Calculated properties

[transition-state theory on r²SCAN+rVV10] clean Mo(110), Mo(CO)6 adsorbed, 1.12 nm² cell, gas at 10 Pa (remark: the adsorbed molecule has a nearly broken bond): log10(equilibrium coverage) of the molecularly adsorbed species at 250 °C, as a fraction of sites and with reactions neglected = 0.0
[HSE06 on r²SCAN geometries] amorphous In-Ga-Zn oxide (In:Ga:Zn = 3:1:2), O atom (bonded to 4 In; 3.27 Å from the defect) at an O vacancy (charge 0; the missing O was bonded to 3 In and 1 Zn; nearest metals Zn at 1.5 Å, In at 2.0 Å, In at 2.4 Å, In at 2.7 Å and In at 3.4 Å) (remark: such values missed their lab check; a learned potential made the glass; includes a lasting rearrangement of the glass): C_Q (e²qQ/h) of ¹⁷O = -1.68 MHz
[r²SCAN+rVV10//rev-vdW-DF2] CH3CH2CH2CH3 adsorbed on Ru/Si-terminated CsCl-type RuSi(110) (remark: the same calculation in rev-vdW-DF2 missed its lab check on binding energies): ΔG_ads (harmonic approximation, 200 °C, 10 Pa) = 0.58 eV, ΔG_ads (harmonic approximation, 300 °C, 10 Pa) = 0.82 eV, ΔG_ads (harmonic approximation, 400 °C, 10 Pa) = 1.05 eV
[ωB97M-V//ωB97X-D3(BJ)] gas-phase dissociative ionization e⁻ + Ti(NCO)(OMe)3 → Ti(NCO)(OMe)2⁺ + OCH3 + 2 e⁻ (remark: not checked against measurements): thermochemical reaction threshold ΔE(0 K) = 11.22 eV